Computed values

crystal	system	functional	remark	result
reaction cyclo[CH2CH2CH2CHCH2CH2CHCH]* → cod* + H* on Si-terminated PtSi(011) (axes b < a < c)	cod: 1,5-cyclooctadiene	optB88-vdW//rev-vdW-DF2	the same calculation in rev-vdW-DF2 missed its lab check	activation energy (Ea) relative to the adsorbed reactant state 1.84 eV
Ta_6/graphene	most stable configuration found, no reaction with the surface	r2SCAN+rVV10	this method missed its lab check	island binding energy per atom with respect to well-separated adatoms (> 0 if bound) 3.50 eV; adatom detachment energy (one atom, final state an isolated adatom) 4.31 eV; formation energy per atom relative to the bulk metal 3.05 eV; Eb/n relative to isolated gas-phase atoms (positive = bound) 5.25 eV; fragmentation energy into adsorbed clusters of 4 and 2 atoms 6.16 eV; fragmentation energy into adsorbed clusters of 3 and 3 atoms 5.94 eV
the aqueous cleavage of the Si-O bond of Si(NH2)(OH)2-OSiH3 (a cluster model of silicon oxynitride) by HF2⁻	3 further explicit waters, etchant at 1 mol/L, associative path	PBE0-D3(BJ)/SMD//B3LYP-D4	this method missed its lab check	ΔG(separated reactants → product complex) at 25 °C -12.8 kJ mol⁻¹
vacancy-compensated Sc-doped Pca2₁ Hf0.5Zr0.5O2, Sc on 6.25% of cation sites and vacancies on 1.56% of O sites	Hf15Zr15Sc2O63 SQS (one configuration), (111) film strained biaxially by +1%, collective polarization reversal, o-t-o path	r2SCAN+rVV10	not checked against measurements	polarization switching barrier 44.9 meV per formula unit; energy of the switched state relative to the initial state, with the dopant sites unchanged 6.7 meV per formula unit; half the switched polarization along c 47.8 μC/cm²; spontaneous polarisation normal to the film surface, Ps,⊥ 27.5 μC/cm²
rutile TiO2	(001) film strained 25% of the way to the lattice of SnO2, space group I212121, the ideal rutile cell's axes a ≤ b	r2SCAN+rVV10	this method missed its lab check; its symmetry isn't settled; r2SCAN+rVV10 missed a lab check of how strain shifts anatase's soft mode; undoped rutile TiO2 comes out much too soft	frequency of the a-polarised soft phonon 112 cm-1; b-axis soft-mode frequency 112 cm-1; soft TO mode frequency for E ∥ c 105 cm-1; proportion of the ionic dielectric response along a arising from the soft phonon 0.50; Δε_soft/ε_ion along b 0.50; relative weight of the soft mode in the phonon part of the permittivity (E ∥ c) 1
SiO2(101) surface (α-cristobalite) bearing 4.9 OH/nm² as single silanols	reaction O-SiMe2(NMe2)* + H2O2 → O-SiMe2(OOH)* + HNMe2 (co-reactant's ligand exchange; following O-H* + SiMe2(NMe2)2 → O-SiMe2(NMe2)* + HNMe2; the grafted Si is bonded to one O of the surface), 1.63 nm² simulation cell	r2SCAN+rVV10	-	d(Si-O) of the new bond, product 1.68 angstrom; d(H-O) of the new bond, product 0.96 angstrom
pair of neutral Na and Re atoms in vacuum	b = 0 trajectory on the lowest electronic state found, as a function of relative translational energy	scalar-relativistic LDA	not checked against measurements; lacks spin-orbit coupling, which matters here	apsis of the collision at 1 eV 2.053 angstrom; apsis of the collision at 3 eV 1.850 angstrom; apsis of the collision at 10 eV 1.532 angstrom; apsis of the collision at 30 eV 1.267 angstrom; apsis of the collision at 100 eV 0.985 angstrom
adsorbate-free Ru (0001) facet	N atom (bonded to 2 C and Al, and to Ru of the surface; one of 3 alike) of intact adsorbed Al(NMe2)3, θ = 0.99 nm⁻²	r2SCAN ΔSCF on r2SCAN+rVV10 geometries	its lab check passed, but had no case like this	nitrogen 1s electron binding energy below the Fermi level after calibration against a single experimental peak 398.72 eV